Calculated properties

Formula	Space group	Case	Functional	Result
Ca3Zn2Bi4	C2/m	-	r²SCAN+rVV10	imaginary dielectric function ε2 (interband only) at 3 eV 23; imaginary dielectric function ε2 (interband only) at 5 eV 5.9
β-HBO2	-	-	r²SCAN+rVV10	H 1s orbital occupancy per atom 0.4; barycentre of the filled part of the H 1s band referenced to the valence band edge Ev -6.61 eV; B 2p orbital occupancy per atom 1.1; barycentre of the filled part of the B 2p band referenced to the valence band edge Ev -4.64 eV; O 2p orbital occupancy per atom 4.9; barycentre of the filled part of the O 2p band referenced to the valence band edge Ev -2.99 eV
CuAuSn3	P-1	-	r2SCAN meta-GGA	Cu 3d orbital occupancy per atom 9.7; normalized first moment of the occupied Cu 3d projected density of states about EF -3.47 eV; Au 5d orbital occupancy per atom 9.6; normalized first moment of the occupied Au 5d projected density of states about EF -4.92 eV; Sn 5s orbital occupancy per atom 1.7; normalized first moment of the occupied Sn 5s projected density of states about EF -6.81 eV
Sr3MgIn3	C2/m	-	r2SCAN meta-GGA	4d-projected local density of states at the Fermi level per eV per strontium atom 0.62; 5s-projected local density of states at the Fermi level per eV per indium atom 0.026; 5p-projected local density of states at the Fermi level per eV per indium atom 1.05
LuAc2SbO7	Imma	121Sb Mössbauer resonance	r2SCAN meta-GGA	antimony isomer shift referenced to InSb 7.62 mm/s; Sb Mössbauer quadrupole coupling constant e²qQ -5.51 mm/s; electric field gradient (EFG) Vzz at antimony nuclei 12.6 ×10²¹ V/m²; asymmetry parameter η of the Sb EFG tensor 0.21
Li6CoOF6	C2/m	-	r²SCAN+U	me* (DOS) 4.8 m0; effective density of states in the conduction band at room temperature 2.6e+20 cm⁻³; energy offset of the next same-spin conduction band 1.06 eV; hole effective mass mp* 2.6 m0; mh* (DOS) 3.0 m0; effective density of states in the valence band at room temperature 1.3e+20 cm⁻³
hexagonal Na3P	P63/mmc	-	r2SCAN meta-GGA	ΔE(VB1–VB2) 0.00 eV
TiTaNb14	Cmmm	-	r2SCAN meta-GGA	formation enthalpy 0.01 eV per atom
Gd2HfN3	P-3m1	-	r2SCAN meta-GGA	imaginary dielectric function ε2 (interband only) at 0.5 eV 43; imaginary dielectric function ε2 (interband only) at 0.75 eV 15; imaginary dielectric function ε2 (interband only) at 1 eV 4.6; imaginary dielectric function ε2 (interband only) at 1.25 eV 2.2; imaginary dielectric function ε2 (interband only) at 1.5 eV 1.3; imaginary dielectric function ε2 (interband only) at 2 eV 0.84
Ba3Bi6MgSe13	P21/m	-	r²SCAN+rVV10	Ba 5p orbital occupancy per atom 6.0; barycentre of the filled part of the Ba 5p band referenced to the valence band edge Ev -12.67 eV; Bi 6s orbital occupancy per atom 2.0; barycentre of the filled part of the Bi 6s band referenced to the valence band edge Ev -10.37 eV; Bi 6p orbital occupancy per atom 2.3; Se 4p orbital occupancy per atom 4.8
La2IrSn	P2_1/m	193Ir Mössbauer resonance	r2SCAN meta-GGA	iridium isomer shift referenced to metallic iridium 2.33 mm/s
Au3Ga2Bi	Pmmn	-	r2SCAN meta-GGA	formation enthalpy -0.12 eV per atom
Rb3MnNp2Te6	C2/m	-	r²SCAN+rVV10	Rb 4p orbital occupancy per atom 6.0; normalized first moment of the occupied Rb 4p projected density of states about EF -11.61 eV; Mn 3d orbital occupancy per atom 5.3; normalized first moment of the occupied Mn 3d projected density of states about EF -3.44 eV; Np 6d orbital occupancy per atom 2.1; Np 5f orbital occupancy per atom 4.1
Ru2ZrAl	P4/mmm	-	r2SCAN meta-GGA	4d-projected local density of states at the Fermi level per eV per ruthenium atom 0.46; 4d-projected local density of states at the Fermi level per eV per zirconium atom 0.34; 3p-projected local density of states at the Fermi level per eV per aluminum atom 0.29
HfZrTi2P2	I4mm	-	r2SCAN meta-GGA	minimum Ti–Ti interatomic distance 2.60 Å; distance between the nearest titanium and phosphorus atoms 2.61 Å; distance between the nearest hafnium and phosphorus atoms 2.70 Å; distance between the nearest zirconium and phosphorus atoms 2.70 Å
C2H2O4Pb	P2_12_12_1	-	r²SCAN+rVV10	electric field gradient (EFG) Vzz at lead nuclei -4.50 ×10²¹ V/m²; asymmetry parameter η of the Pb EFG tensor 0.91
K2UB2O7	C2/c	-	r2SCAN meta-GGA	convex hull distance ΔE_hull 0.0 meV atom⁻¹; atomisation energy per atom 6.09 eV per atom; D_calc 4.21 g/cm3; formation energy per atom including spin-orbit coupling -2.817 eV per atom
Li2B10H10	P6_422	-	r2SCAN meta-GGA	bulk-to-shear modulus ratio 2.12; longitudinal wave velocity 5.32 km/s; shear sound velocity 2.87 km/s; Debye sound velocity vD 3.20 km/s; Debye temperature 449 K; minimum lattice thermal conductivity 1.4 W/m·K
Zr3Cu3C	Fd-3m	-	r2SCAN meta-GGA	⟨V_Bader⟩(Zr) 14.5 Å^3; ⟨V_Bader⟩(Cu) 16.2 Å^3; ⟨V_Bader⟩(C) 14.4 Å^3
TaMo2Te4Se2	R3m	-	r²SCAN+rVV10	electric field gradient (EFG) Vzz at tantalum nuclei -17.7 ×10²¹ V/m²; asymmetry parameter η of the Ta EFG tensor 0.04; magnitude of the Ta quadrupole coupling constant 1357 MHz; highest zero-field quadrupole resonance frequency of the Ta nuclei 291 MHz
Sr2PdPtN	P4/mmm	-	r2SCAN meta-GGA	elastic stiffness C11 111 GPa; elastic stiffness C12 31.8 GPa; elastic stiffness C13 37.0 GPa; elastic stiffness C33 312 GPa; elastic stiffness C44 21.8 GPa; elastic stiffness C66 29.5 GPa
MgMnCu4Al2	I4_1/amd	-	r2SCAN meta-GGA	formation enthalpy -0.20 eV per atom
Cu2GaF6	Pnnm	-	r2SCAN meta-GGA	elastic stiffness C44 23.2 GPa; elastic stiffness C55 13.3 GPa; elastic stiffness C66 16.8 GPa
SrTaO2N	C222_1	-	r2SCAN meta-GGA	distance between the nearest tantalum and nitrogen atoms 1.97 Å; distance between the nearest tantalum and oxygen atoms 2.01 Å; distance between the nearest strontium and oxygen atoms 2.60 Å
Hf4NiGa	I422	-	r2SCAN meta-GGA	⟨V_Bader⟩(Hf) 18.4 Å^3; ⟨V_Bader⟩(Ni) 18.4 Å^3; ⟨V_Bader⟩(Ga) 20.1 Å^3
Ag3Cr(NH3)6(CN)6·2H2O	P-1	-	r²SCAN+rVV10	site-projected magnetic moment of Cr 2.53 μ_B
CuAgAl2	Cmcm	-	r2SCAN meta-GGA	mean atomic volume 14.9 Å³/atom
Cs2MnS2	Ibam	-	r²SCAN+rVV10	elastic stiffness C11 34.1 GPa; elastic stiffness C12 19.5 GPa; elastic stiffness C13 16.8 GPa; elastic stiffness C22 43.9 GPa; elastic stiffness C23 11.1 GPa; elastic stiffness C33 58.6 GPa
Sr3PdIrO6	C2/c	-	r2SCAN meta-GGA	formation enthalpy -2.09 eV per atom
HfRh5Ga4	P4/mmm	-	r2SCAN meta-GGA	imaginary dielectric function ε2 (interband only) at 0.5 eV 35; imaginary dielectric function ε2 (interband only) at 0.75 eV 26; imaginary dielectric function ε2 (interband only) at 1 eV 27; imaginary dielectric function ε2 (interband only) at 1.25 eV 32; imaginary dielectric function ε2 (interband only) at 1.5 eV 23; imaginary dielectric function ε2 (interband only) at 2 eV 17
Ni3RhSi2	Pmc21	-	r2SCAN meta-GGA	unscreened Drude plasma energy 3.00 eV; lowest unscreened intraband plasma energy over electric-field directions 2.28 eV; lowest plasmon excitation energy 19.66 eV; αs (opaque sample) 46 %; T_lum (film thickness 10 nm) 26 %; width of the hyperbolic frequency range 0.00 eV
BiGa2AlSe6	C2/c	-	r²SCAN+rVV10	electron effective mass at 2° from the c axis 0.27 m0; electron effective mass along b 0.32 m0; effective electron mass at 2° to the a* axis 3.6 m0